Simulation summary

crystal	space group	method	result
Ni3Sc2Ge4	Cmce	r2SCAN meta-GGA	avg. Bader vol. (Sc) 11.0 Å^3; avg. Bader vol. (Ni) 13.3 Å^3; avg. Bader vol. (Ge) 17.5 Å^3
Cu2RhMg2	R-3m	r2SCAN meta-GGA	per-atom electron population of the occupied Rh(4d) states 9.0; occupied Rh 4d band center relative to the Fermi level -2.06 eV; per-atom electron population of the occupied Cu(3d) states 9.8; occupied Cu 3d band center relative to the Fermi level -2.77 eV
SrSc2(SeO3)4	P-1	r2SCAN meta-GGA	energy offset between the first and second valence bands 0.23 eV
GaCoSe3	Pnma	r2SCAN meta-GGA	dNN(Ga–Se) 2.38 angstrom; dNN(Co–Se) 2.40 angstrom